Within MVS, Sc$_{3}$CP (Cmcm) (remark: doubtful: the average over energy may be far from the value at the Fermi level itself, and can even change the other way) is found to have a D(E) averaged from about 0.4 eV below to about 0.4 eV above E$_{F}$ of 0.649 states/eV per atom.
A neutral Nb vacancy (site 2 of 5) in Ta3Nb5P8 (Cm) (32-atom cell) was studied in HSE, where its D(E) averaged from about 0.4 eV below to about 0.4 eV above E$_{F}$ equals 0.277 states/eV per atom.
Within r²SCAN, Mn$_\text{Co}^{×}$ (site 1 of 2) in Mn-Co-Al compound MnCo$_{3}$Al$_{4}$ (P4/mmm) (32-atom cell) (remark: doubtful) is found to have a D(E) averaged from about 0.4 eV below to about 0.4 eV above E$_{F}$ of 0.369 states/eV per atom, a spin polarization near E$_{F}$ of -21.58 %, a total spin magnetic moment of the cell of 10.43 μB and a largest single-site spin moment (m$_{max}$) of 3.196 μB.
Within DFT-LDA, HfTi$_{7}$N$_{8}$ (hafnium titanium nitride) (Cmmm) is found to have a D(E) averaged from about 0.4 eV below to about 0.4 eV above E$_{F}$ of 0.423 states/eV per atom.
Within r²SCAN, Hf3Au4 (I4/mmm) is found to have a D(E) averaged from about 0.4 eV below to about 0.4 eV above E$_{F}$ of 0.389 states/eV per atom.
Within SOGGA, the Mg-Sc-Hf-Zr compound Mg$_{4}$Sc$_{6}$HfZr (I4/mmm) is found to have a D(E) averaged from about 0.4 eV below to about 0.4 eV above E$_{F}$ of 1.107 states/eV per atom and a highest phonon frequency at q = 0 for the cell used in the calculation of 260.2 cm-1.
the Sc-Co-Rh-Pt compound Sc$_{3}$CoRh$_{2}$Pt$_{6}$ (C2/m) was studied in r²SCAN, where its D(E) averaged from about 0.4 eV below to about 0.4 eV above E$_{F}$ equals 0.639 states/eV per atom, its spin polarization near E$_{F}$ equals -9.77 % and its largest single-site spin moment (m$_{max}$) equals 2.164 μB.
V$_\text{S}^{×}$ (site 1 of 6) in HfTaSnS$_{6}$ (hafnium tantalum tin sulfide) (P3m1) (36-atom cell) was studied in MS-B86bl, where its D(E) averaged from about 0.4 eV below to about 0.4 eV above E$_{F}$ equals 0.341 states/eV per atom.
Within r2SCAN-L, Hg$_\text{Na}$ in NaInGe (sodium indium germanide) (F$\bar{4}$3m) (1 in 8) is found to have a D(E) averaged from about 0.4 eV below to about 0.4 eV above E$_{F}$ of 0.162 states/eV per atom.
Mn$_\text{Mg}$ in Mg-Zr-Al compound MgZr$_{6}$Al (P4/mmm) (1 in 4) was studied in AM05, where its D(E) averaged from about 0.4 eV below to about 0.4 eV above E$_{F}$ equals 1.022 states/eV per atom, its spin polarization near E$_{F}$ equals -1.08 % and its largest single-site spin moment (m$_{max}$) equals 3.652 μB.
K$_{2}$TiNbO$_{6}$ (potassium titanium niobium oxide) (P4mm) was studied in r2SCAN+rVV10, where its D(E) averaged from about 0.4 eV below to about 0.4 eV above E$_{F}$ equals 0.336 states/eV per atom, its spin polarization near E$_{F}$ equals -64.11 % and its largest single-site spin moment (m$_{max}$) equals 0.340 μB.
Zr$_\text{Sr}$ (13-fold site) in Ba-Sr-Zn compound BaSr$_{3}$Zn$_{2}$ (P4mm) (1 in 12) was studied in r2SCAN+SOC, where its D(E) averaged from about 0.4 eV below to about 0.4 eV above E$_{F}$ equals 0.816 states/eV per atom.
Within HSE, Zn$_\text{Mg}^{×}$ in Mg-La-Cu-Zn compound MgLaCuZn (F$\bar{4}$3m) (32-atom cell) is found to have a D(E) averaged from about 0.4 eV below to about 0.4 eV above E$_{F}$ of 0.451 states/eV per atom.
Zr$_{8}$In$_{2}$C$_{3}$N$_{3}$ (P$\bar{3}$m1) was studied in r2SCAN+D3(BJ), where its D(E) averaged from about 0.4 eV below to about 0.4 eV above E$_{F}$ equals 0.251 states/eV per atom.
ScAlInTe$_{4}$ (scandium aluminum indium telluride) (Imma) was studied in GGA-PBEsol, where its D(E) averaged from about 0.4 eV below to about 0.4 eV above E$_{F}$ equals 0.367 states/eV per atom and its excess enthalpy over a mechanical mixture of Imma ScIn$_{2}$Te$_{4}$ and Imma ScAl$_{2}$Te$_{4}$ equals 8.244 meV/atom.
CrMoAg$_{6}$S$_{8}$ (chromium molybdenum silver sulfide) (Amm2) was studied in GGA-PBEsol, where its D(E) averaged from about 0.4 eV below to about 0.4 eV above E$_{F}$ equals 0.276 states/eV per atom, its spin polarization near E$_{F}$ equals 42.76 %, its largest single-site spin moment (m$_{max}$) equals 1.688 μB and its excess enthalpy over a mechanical mixture of I$\bar{4}$2m CrAg$_{3}$S$_{4}$ and I$\bar{4}$2m MoAg$_{3}$S$_{4}$ equals -10.97 meV/atom.
Ca$_\text{Al}^{×}$ (site 1 of 5) in Ca-Ag-Al compound Ca$_{2}$AgAl$_{7}$ (P4mm) (40-atom cell) was studied in HISS, where its D(E) averaged from about 0.4 eV below to about 0.4 eV above E$_{F}$ equals 0.229 states/eV per atom.
CoNiGe4 (Fmmm) was studied in optB88-vdW, where its D(E) averaged from about 0.4 eV below to about 0.4 eV above E$_{F}$ equals 0.398 states/eV per atom.
the Mo-Cu compound Mo$_{3}$Cu (Pm$\bar{3}$n) was studied in AM05, where its D(E) averaged from about 0.4 eV below to about 0.4 eV above E$_{F}$ equals 0.843 states/eV per atom, its isotropic shear modulus μ (Hill approximation) equals 107.2 GPa, its E$_{VRH}$ equals 282.8 GPa, its c$_{11}$ equals 490.8 GPa, its c$_{12}$ equals 146.0 GPa and its c$_{44}$ equals 77.18 GPa.
Within PBEsol+U, a neutral Cu vacancy in LaCuO3 (R-3c) (40-atom cell) is found to have a D(E) averaged from about 0.4 eV below to about 0.4 eV above E$_{F}$ of 0.268 states/eV per atom.
Within r²SCAN, a neutral Cu-on-Rh antisite in RhCu2In (I-4m2) (32-atom cell) is found to have a D(E) averaged from about 0.4 eV below to about 0.4 eV above E$_{F}$ of 0.358 states/eV per atom.
Within SOGGA, a neutral Si vacancy in Nb4ZnSi (P4/mcc) (24-atom cell) is found to have a D(E) averaged from about 0.4 eV below to about 0.4 eV above E$_{F}$ of 0.816 states/eV per atom.
Within HSE03, V$_\text{Al}^{×}$ in Pt-Cu-Al compound Pt$_{2}$CuAl (Pmmm) (32-atom cell) is found to have a D(E) averaged from about 0.4 eV below to about 0.4 eV above E$_{F}$ of 0.247 states/eV per atom.
Within GGA-PBEsol, In substituting for Pd (site 2 of 4) in NbPd9Al2 (P4/mmm) (1 in 36) is found to have a D(E) averaged from about 0.4 eV below to about 0.4 eV above E$_{F}$ of 0.258 states/eV per atom.
Within optB86b-vdW, Nb$_{2}$C (niobium carbide) (P$\bar{3}$m1) is found to have a D(E) averaged from about 0.4 eV below to about 0.4 eV above E$_{F}$ of 0.540 states/eV per atom.
In$_\text{Ag}$ (4-fold site) in Sr-Ag-Zn-Al compound Sr$_{2}$Ag$_{3}$ZnAl$_{4}$ (C222) (1 in 9) was studied in N12, where its D(E) averaged from about 0.4 eV below to about 0.4 eV above E$_{F}$ equals 0.456 states/eV per atom.
Within mBEEF, Sc$_{2}$ZrO (scandium zirconium oxide) (Cmmm) is found to have a D(E) averaged from about 0.4 eV below to about 0.4 eV above E$_{F}$ of 0.824 states/eV per atom.
Within GGA-PBEsol, the Pd-Au-Cu-Sn compound Pd$_{6}$AuCu$_{2}$Sn$_{3}$ (Pmmm) is found to have a D(E) averaged from about 0.4 eV below to about 0.4 eV above E$_{F}$ of 0.433 states/eV per atom.
Within GGA-PBEsol, Ge$_\text{Sb}$ (4-fold site) in Ca$_{2}$IrNi$_{4}$Sb$_{3}$ (calcium iridium nickel antimonide) (C222) (1 in 9) is found to have a D(E) averaged from about 0.4 eV below to about 0.4 eV above E$_{F}$ of 0.840 states/eV per atom.
Within GGA-PBEsol, Pt$_\text{Co}^{×}$ in Co-Pt-Ni compound CoPt$_{2}$Ni$_{2}$ (I4mm) (25-atom cell) is found to have a D(E) averaged from about 0.4 eV below to about 0.4 eV above E$_{F}$ of 1.339 states/eV per atom, a spin polarization near E$_{F}$ of -42.39 %, a total spin magnetic moment of the cell of 17.32 μB and a largest single-site spin moment (m$_{max}$) of 1.877 μB.
Within vdW-DF-cx, V$_\text{Se}^{×}$ (next to 3 Hf) in a sheet of Hf$_{2}$TaSe$_{6}$ (hafnium tantalum selenide) (27-atom cell) (remark: doubtful) is found to have a D(E) averaged from about 0.4 eV below to about 0.4 eV above E$_{F}$ of 0.393 states/eV per atom.
The (100) surface of CoIn5 (I4/mcm) (6.9 Å film) was studied in HSE, where its D(E) averaged from about 0.4 eV below to about 0.4 eV above E$_{F}$ equals 0.451 states/eV per atom.